Simulation summary

compound, system, method, remark, C_Q(⁶⁷Zn) [MHz]
"a-InGaZnO₄ (low density, 4.75 g/cc)", "Zn atom (bonded to 3 O at 1.87 to 1.91 Å), defect-free, quenched sample 2", r2SCAN with semicore states, such values missed their lab check; a learned potential made the glass, 58.4